Simulation summary

tetragonal Y2Ni3AuGe4 (space group P-4m2) | DFT-r2SCAN | ⟨q_Bader⟩(Y) 1.75 e | ⟨q_Bader⟩(Ni) -0.47 e | ⟨q_Bader⟩(Au) -0.93 e | ⟨q_Bader⟩(Ge) -0.29 e
triclinic Rb2BaPu3O12 (space group P-1) | r²SCAN+U | ⟨q_Bader⟩(Rb) 0.91 e | ⟨q_Bader⟩(Ba) 1.66 e | ⟨q_Bader⟩(Pu) 2.76 e | ⟨q_Bader⟩(O) -0.98 e
orthorhombic Ba3Mg3Sn8 (space group Immm) | DFT-r2SCAN | interband ε_2 at 0.5 eV 62 | interband ε_2 at 0.75 eV 32 | interband ε_2 at 1 eV 25 | interband ε_2 at 1.25 eV 19 | interband ε_2 at 1.5 eV 14 | interband ε_2 at 2 eV 17
orthorhombic Nd3Ir (space group Pnma) | DFT-r2SCAN | shortest Nd–Ir bond length 2.84 Å
orthorhombic Sc2MgN (space group Cmcm) | DFT-r2SCAN | plasma frequency ω_p 2.99 eV | RMS Fermi velocity 3.10 ×10⁵ m/s | resistivity–mean free path product (ρλ) 19.0 ×10⁻¹⁶ Ω m² | lowest Drude plasma frequency 1.48 eV | max. plasma freq. 3.82 eV | ρ_0λ along the best axis 12.3 ×10⁻¹⁶ Ω m²
YAtBr2 (space group C2/m) | r²SCAN+rVV10 | Y 4d PDOS per atom integrated over occupied states 1.7 | At 6p PDOS per atom integrated over occupied states 5.3 | At 6p-band center vs. VBM (occupied states) -0.78 eV | Br 4p PDOS per atom integrated over occupied states 5.4 | Br 4p-band center vs. VBM (occupied states) -2.11 eV
orthorhombic In3SbTe2 (space group Immm) | r²SCAN+rVV10 | bulk modulus 54 GPa
rhombohedral ScHfZr2 (space group R3m) | DFT-r2SCAN | interband ε_2 at 3 eV 13 | interband ε_2 at 5 eV 7.0